First-principles data

GGA-PBEsol run on rhombohedral In3GaP2Sb2 in R3m, rhombohedral, +3.6% biaxial strain in the (0001) plane finished: N(E) within ~0.2 eV of E_F = 0.047 states/eV per atom, E_strain = 24.13 meV atom⁻¹, mean in-plane normal stress in the tension-positive convention = 3.580 GPa
HSE run on RuIr2Zn6Pd3 in Cmmm finished: N(E) within ~0.4 eV of E_F = 0.377 states/eV per atom
optB86b-vdW run on orthorhombic CaMnRhAsP in Imm2, orthorhombic (remark: doubtful: it includes the strain energy of another functional's geometry) finished: energy relative to the composition-weighted average of CaMnRhP2 and CaMnRhAs2 in their I-4m2 forms = -1.872 meV atom⁻¹
r²SCAN run on Al3GaO4 in P1, +1.2% uniaxial strain along [001] finished: lattice parameter along the a axis = 4.989 Å, lattice constant b = 4.993 Å, unit-cell edge length c = 5.718 Å, crystallographic density D_x = 3.001 g/cm3, average nearest-neighbor distance = 1.808 Å, minimum first-shell coordination distance d_min of Ga = 1.938 Å
SevenNet-0 (machine-learned potential) run on monoclinic LuSbS4 in C2/c, monoclinic finished: E_f = -0.81 eV/atom
HSE run on alpha-strontium metasilicate in C2/c, monoclinic, +1.2% biaxial strain in the (001) plane finished: calculated band gap E_g = 6.37 eV
HSE run on monoclinic RbCu3S2 in C2/m, monoclinic finished: frequency of the lowest Γ-point optical mode (negative values denote imaginary frequencies) = 37.77 1/cm
GGA-PBEsol run on rhombohedral CuSnTe2 in R-3m, rhombohedral finished: θ_D from the mean sound velocity = 217.9 K
PBEsol on HSE06 bands + spin-orbit coupling run on ScGa2AlN4 in P3m1 finished: 300 K ab-plane hole mobility μ_h = 42.38 cm²/(V s), c-axis μ_p at 300 K = 0.074 cm²/(V s), mean mobility of holes parallel to the strained plane at 300 K = 42.38 cm²/(V s), hole mobility perpendicular to the strained plane at 300 K = 0.074 cm²/(V s)
HSE run on cubic Cu3N (tricopper nitride) in Pm-3m, cubic, -1.5% uniaxial strain along [111] finished: calculated band gap E_g = 0.87 eV [lab value: unstrained Cu3N (anti-ReO3, Pm-3m): optical gap 1.92 eV (UV-vis absorption)]
LDA run on hexagonal Rb4Na2PAs in P-6m2, hexagonal finished: average volume per atom = 31.9 Å³/atom
GGA-PBEsol run on tetragonal Sr2CaAg3 in P4/mmm, tetragonal finished: average volume per atom = 26.9 Å³/atom